formula & space group & method & average volume per atom [Å³/atom] \\
\hline
Pt$_2$PdSi & Pnma & r2SCAN meta-GGA & 14.7 \\